First-principles data

Crystal  System  Method  Remark  Initial-state O 1s core-level shift (CLS) from the mean O binding energy in the defect-free film [eV]  Initial-state chemical shift of the O 1s XPS binding energy from the same atom's defect-free value [eV]
amorphous phase of InGaZnO$_{4}$ (3 K/ps quench)  O atom (bonded to 1 In, 1 Ga and 1 Zn; 3.48 Å from the defect) at an O vacancy with one H 3.6 Å away (charge -1; as H on metal; the missing O was bonded to 2 In and 1 Zn; the metals nearest to the vacant site are Zn at 1.4 Å, Ga at 1.5 Å, In at 2.4 Å, Zn at 2.9 Å and Zn at 3.5 Å)  r²SCAN  not checked against measurements; a learned potential made the glass; metals trap two of the electrons, and in HSE06 such forms are almost never as stable as charge +1; without the cell's charged background, about 0.2 eV higher per unit of positive charge; with the core hole its sign may differ  0.48  0.18
amorphous 4:1:1 indium-gallium-zinc oxide  O atom (bonded to 3 In and 1 Zn; 3.93 Å from the defect) at interstitial H (charge -1; as a hydroxyl; nearest metals Zn at 2.4 Å, In at 2.6 Å, In at 2.7 Å, In at 3.0 Å and In at 3.3 Å)  r²SCAN  not checked against measurements; a learned potential made the glass; metals trap two of the electrons, and in HSE06 such forms are almost never as stable as charge +1; includes a lasting rearrangement of the glass; without the cell's charged background, about 0.2 eV higher per unit of positive charge; with the core hole its sign may differ  0.46  0.23